Simulation summary

compound, space group, case, method, remark, result, expt.
BaTa2O6 (barium metatantalate), P4/mmm, "neutral vacancy on the oxygen sublattice (2-fold site), 36 atoms/cell", HSE, "doubtful: the moment doesn't fit the electron count, so bands are partly filled on this k-mesh", computed largest energy gap near the Fermi level 2.793 eV; computed highest occupied to lowest unoccupied eigenvalue gap 0.000 eV; net magnetic moment of the simulation cell (spin only) 1 Bohr magnetons; maximum local spin moment 0.076 Bohr magnetons, undoped BaTa2O6 (orthorhombic): band gap = 4.1 eV
Pd8AgZn2, C2/m, "neutral vacancy on the palladium sublattice (site 2 of 4), supercell size: 33 atoms, reference: pure elements", r²SCAN, -, E_f 1.13 eV, -
PtSSe, Pm, "2D sheet, number of layers: 2", GGA-PBEsol, -, computed energy gap 0.65 eV, -
Ge4C (110) surface, C2/m, 7.2 Å thick film, BEEF-vdW, doubtful: it includes the strain energy of another functional's geometry, γ_surf 0.77 J/m^2, -
SrWO3, Imma, -, GGA-PBEsol, -, average DOS within approximately ±0.4 eV of the Fermi level 0.331 states/eV per atom, -
Ta (tantalum metal), Im-3m, "(001)-oriented surface, 11.5 Å thick film", WC, -, vacuum work function 3.86 eV, "work function = 4.15 eV (single crystal, (001) face)"
ScCr6Ge6 (10-11) surface, P6/mmm, 3.8 Å thick film, r²SCAN, "doubtful: the cells may be in different spin or electronic states, so their differences needn't come from the stated change", vacuum work function 4.67 eV, -
La2W2O9, P-1, "hafnium dopant on a lanthanum site (site 2 of 2), 1 out of 4", HSE, doubtful: the result may have an error that comes from the set-up or the analysis, maximum local spin moment 0.384 Bohr magnetons, -
SrNi2P2 (100) surface, I4/mmm, 15.6 Å thick film, r²SCAN, -, average nearest-neighbor distance 2.390 Å; distance between the top and bottom atomic planes of the slab 13.95 Å; smallest interatomic separation 2.127 Å, -
LiNbO3-type zinc metastannate, -, "niobium dopant on a tin site, Nb doping level: 25%", r²SCAN, "doubtful: the moment doesn't fit the electron count, so bands are partly filled on this k-mesh", net magnetic moment of the simulation cell (spin only) 0.875 Bohr magnetons; maximum local spin moment 0.431 Bohr magnetons, -
RhNi2Zn3, P4/mmm, -, MACE-MPA-0 (machine-learned potential), -, formation energy per atom -0.30 eV/atom, -
tetragonal calcium tungsten oxide, -, -, DFT-LDA, -, computed largest energy gap near the Fermi level 4.078 eV; computed highest occupied to lowest unoccupied eigenvalue gap 4.078 eV, -
Ti6VMoC4, R3m, -, r²SCAN, -, a-axis lattice constant 6.002 Å; unit-cell parameter c 14.69 Å, -
Hf10PtSb5, C2, "neutral Sb-on-Hf antisite (15-fold site), 32-atom cell", r²SCAN, -, average DOS within approximately ±0.4 eV of the Fermi level 0.590 states/eV per atom, -
Rh2PdAl3, P4/mmm, "mercury dopant on an aluminum site (8-fold site), Hg doping level: 16.7%", rSCAN, -, average DOS within approximately ±0.4 eV of the Fermi level 0.296 states/eV per atom, -
Cs2PtBi2, Cmcm, -, r²SCAN, -, formation energy per atom -0.49 eV/atom, -